First-principles data

The removal of one surface atom as Ag(g) on initially clean Ag(111) after adsorption of 10.4 N atoms per nm² (0.86 nm² supercell) was studied in RPBE//r2SCAN+rVV10 (remark: not checked against measurements; a rebuilt layer, which a real surface needn't reach; an upper bound), where its removal energy (at the easiest site found, with any ligands taken from the surface) equals 2.54 eV. The removal of one surface atom as H2O(g) on originally bare (1-102) face of alpha-Al2O3 after uptake of 1.6 HF molecules per square nanometer (1.22 nm² supercell) was studied in rev-vdW-DF2//r2SCAN+rVV10 (remark: not checked against measurements; an upper bound), where its removal energy (at the easiest site found, with any ligands taken from the surface) equals 2.36 eV.